Simulation summary

1. low-density amorphous structure of InGaZnO4 at 5.24 grams per cubic centimetre, O atom (bonded to 1 In, 1 Ga and 2 Zn; to 2 In and 2 Zn without the defect; 2.44 Å from the defect) at an O vacancy holding two H (charge +2; as one H on metal and a hydroxyl; the missing O was bonded to 2 Ga and 1 Zn; nearest metals Ga at 1.9 Å, Ga at 1.9 Å, Zn at 2.6 Å, In at 3.6 Å and Ga at 3.8 Å): r2SCAN meta-GGA (remark: such values missed their lab check; a learned potential made the glass) NQCC C_Q for ¹⁷O 2.68 MHz, EFG tensor asymmetry 0.28
2. elemental silicon, silver on a lattice site (Ag_Si), charge 0, spin 1/2, about Cs symmetry, nucleus: Si with 4 Si at 2.34 to 2.36 Å, 6.73 Å from the atom with the most spin, mean of 3 alike: PBEsol on HSE06 geometries (remark: not the lowest state that a search found; not HSE06's ground state; may be spin-contaminated; sensitive to the k-mesh; rough, as it's sensitive to the k-mesh; the isotropic part lacks core polarization) A_iso(²⁹Si) 13.8 MHz, ²⁹Si anisotropic HFCC A_aniso (A∥ = A_iso + 2A_aniso) 2.91 MHz
3. adsorption structure of ZrCl4 on dehydrated a-SiO2 bearing 1.4 free OH nm⁻² and strained, surface-exposed silicon atoms, molecularly adsorbed at 0.69 per nm²: rev-vdW-DF2//r²SCAN+rVV10 (remark: the same calculation in r2SCAN+rVV10 missed its lab check; one small patch, and a learned potential made the glass; the surface is metastable, as it has a lower form; at best metastable, as a reacted form is lower in r2SCAN+rVV10) binding energy to the surface (negative if bound) -0.88 eV
4. bare W(110) slab, ZrCl4 adsorbed on a full inhibitor layer of (dimethylamino)trimethylsilane (bound by SiMe3(NMe2) → SiC5H14N* + ½ H2; 2.0 per nm²), lateral cell area: 1.48 nm²: r²SCAN+rVV10 (remark: the inhibitors move aside, over an unknown barrier) d(Cl_ads–W_surf), shortest 2.54 Å, d(Zr_ads–W_surf), shortest 2.64 Å, precursor Zr height above the top non-hydrogen atom of the undisturbed layer -2.5 Å, net Bader charge of the adsorbed molecule -1.06 e
5. baddeleyite-type hafnium(IV) oxide, native oxygen interstitial (O_i), charge +2, atom: Hf with 8 O at 2.04 to 2.27 Å, 2.3 Å from the defect: r²SCAN ΔSCF (remark: such values missed their lab check, which had only other elements; the frozen core may make Hf's shifts 10 to 20% too large) EB(Hf 4f) − EB(Hf 4f, perfect crystal) 0.75 eV, initial-state term of ΔEB(Hf 4f) (defective minus perfect crystal) 0.77 eV, screening contribution to the Hf 4f binding-energy shift with respect to the pristine crystal -0.02 eV
6. aluminum acetylacetonate species Al(acac)(CH3) on Ru(0001), acac: acetylacetonate: rev-vdW-DF2 (remark: this method missed its lab check) formation energy referenced to solid Al and gas-phase CH4, H2O and H2 1.64 eV
7. the gas-phase protolysis Ir(EtCp)(cod) + CH3OH → Ir(CH3O)(cod) + EtCpH, EtCpH: 1-ethylcyclopentadiene, cod: 1,5-cyclooctadiene: ωB97X-D3(BJ) r(Ir–O) for the bond formed in the first product 1.93 Å, Mayer bond order of the first product's new iridium–oxygen bond 0.77, Hirshfeld charge q(Ir) in the first product 0.30 e, length of the newly formed H–C bond in the second product 1.11 Å, Mayer bond index for the H-C bond formed in the second product 0.92
8. hexagonal boron nitride, nitrogen–boron divacancy (V_N–V_B), at the measured lattice, charge -1, spin 1/2, about C2v symmetry, nucleus: N with 2 B at 1.39 to 1.40 Å, with the most spin, mean of 2 alike: PBEsol on HSE06 geometries isotropic ¹⁴N hfcc 95.7 MHz, ¹⁴N anisotropic hyperfine constant b (A∥ = a + 2b) 20.6 MHz, integrated spin magnetization in the atom's Voronoi volume 0.427 electrons
9. Hf(NMe2)4 adsorbed on Mo(110), with half a layer of O in threefold hollows (2×1), molecularly adsorbed at 0.89 per nm²: r²SCAN+rVV10 (remark: partly dissociated, with a bond stretched by over 18%; at best metastable, as a reacted form is lower in r2SCAN+rVV10) surface distortion energy 0.78 eV, energy cost of distorting the adsorbate from its free geometry to its adsorbed geometry 2.83 eV, interaction energy of adsorbate and substrate frozen in their adsorbed geometries -6.94 eV, nonlocal dispersion contribution to the adsorption energy -1.38 eV
10. a-Al2O3 with a surface OH coverage of 7.2 per nm², reaction AcOH → OAc* + H* (by O-H scission; AcOH = acetic acid), lateral cell area: 1.11 nm²: HSE06-D3(BJ)//r²SCAN+rVV10 (remark: r2SCAN+rVV10 missed its lab check on barriers; one patch of a glass that a learned potential made; the slab has a lower form) TS energy relative to separated reactants -1.03 eV
11. C-on-S substitutional defect in suspended monolayer 2H-WS2 subjected to 4% equibiaxial tension: HSE06 hybrid DFT (remark: not checked against measurements) formation energy when neutral (from graphite and α-S) 3.90 eV
12. *MoO(OH)Br2 → *MoO2Br2 + *H on Mo3Si(110) (Si-terminated): RPBE//rev-vdW-DF2 energy barrier for the surface reaction from the adsorbed initial state 1.37 eV
13. gas-phase dissociative electron attachment e⁻ + InMe2(acac) → InMe2 + acac⁻, acac: acetylacetonato: r²SCAN-D4//ωB97X-D3(BJ) (remark: not checked against measurements) minimum energy thermochemically required for the reaction at 0 K 1.30 eV
14. the first transition state in the aqueous cleavage of the Ga-N bond of Ga(OH)2(H2O)-NHGa(OH)2(H2O) (a cluster model of GaN) by H2O2 (keeping its O-O bond), 3 further explicit waters, etchant at 1 mol/L, a path on which the metal first binds the new group; at this point: Ga-O forms and H transfer: ωB97M-V/SMD//B3LYP-D4 Wiberg bond index of the Ga–N bond to the leaving group 0.51, intrinsic atomic orbital (IAO) charge on the Ga center 1.31 e, net atomic charge of the leaving N from IAO population analysis -0.95 e, Ga-O Wiberg bond order (forming bond) 0.34
15. Al vacancy on Al-terminated Cmmm Al2Ti(110), lowest-energy bulk-like termination, cell with a < b: RPBE (remark: not checked against measurements; uses lower magnetic states in which it wasn't relaxed; this ideal face wouldn't be stable in equilibrium) effective formation energy (stoichiometric bulk reference, 300 °C) 0.16 eV
16. gallium sesquioxide [C2/m], β-Ga2O3 prototype, lattice parameters b < c < a, monoclinic angle β = 104°, equal biaxial tensile strains in (010), σ⊥ = 0: RPBE (remark: the structure may change to another form before the highest stress; past the first instability in r2SCAN) in-plane Cauchy stress (σ1 + σ2)/2 under 14.8% biaxial strain 14.2 GPa, in-plane Cauchy stress (σ1 + σ2)/2 under 15% biaxial strain 12.8 GPa
17. nickel monoaluminide [Pm-3m], randomly placed interstitial C atoms, 6.1 per 100 host sites, initial site from a DFT search: GGA-PBEsol (remark: the interstitials may not be on their most stable site; many interstitials left their starting site; a cell changed shape, which a film might not allow; not fully relaxed) typical dNN(C–C) 3.15 Å, typical distance d(C–Al) to the closest Al atom 1.93 Å, typical distance d(C–Ni) to the closest Ni atom 1.93 Å, typical dNN(Al–Al) 2.75 Å, typical distance d(Al–Ni) to the closest Ni atom 2.43 Å, typical dNN(Ni–Ni) 2.72 Å
18. gas-phase ion-pair formation e⁻ + Nb(O)Me3 → Nb(O)Me2⁺ + CH3⁻ + e⁻: ωB97M-V//ωB97X-D3(BJ) (remark: not checked against measurements) minimum energy thermochemically required for the reaction at 0 K 10.41 eV
19. amorphous mixed oxide of indium, gallium and zinc in the atomic proportions 3:2:1, O atom (bonded to 1 In, 2 Ga and 1 Zn; 3.78 Å from the defect) at interstitial H (charge -1; as H on metal; nearest metals In at 1.9 Å, In at 1.9 Å, Zn at 2.7 Å, In at 3.2 Å and In at 3.3 Å): LAK on r²SCAN geometries (remark: such values missed their lab check; a learned potential made the glass; usually not the lowest form at this charge; the sign means little, as η is near 1) NQCC C_Q for ¹⁷O -2.45 MHz
20. β-Si3N4(0001) with 6.0 OH and 6.0 NH per nm², reaction Mo(C6H6)2 → Mo(C6H6)* + C6H6, 1.50 nm² cell, gas at 10 Pa: transition-state theory on optB88-vdW//r²SCAN+rVV10 (remark: r2SCAN+rVV10 missed its lab check on sticking probabilities; a lower path may exist; a structure isn't fully relaxed; an upper limit; from a constrained structure, not a true saddle; the final products' energy is unknown; the product isn't quite the equation's; the slab has a lower form; with estimated vibrations) log10(net TOF / s⁻¹) at 150 °C, without competing reactions -24.5, log10(net TOF / s⁻¹) at 250 °C, without competing reactions -19.9, log10(net TOF / s⁻¹) at 350 °C, without competing reactions -16.7, log10(net TOF / s⁻¹) at 450 °C, without competing reactions -14.4